DFT results

hexagonal indium nitride, K on the In site (K_In) / DFT (r2SCAN) (remark: this charge state isn't settled) / nearest-neighbor K-N distance (charge state +3): 2.50 Å / K displacement from the ideal lattice site, charge state +3: 0.83 Å / nearest-neighbor K-N distance (charge state +1): 2.50 Å / K displacement from the ideal lattice site, charge state +1: 0.02 Å / nearest-neighbor K-N distance (charge state 0): 2.50 Å / K displacement from the ideal lattice site, charge state 0: 0.09 Å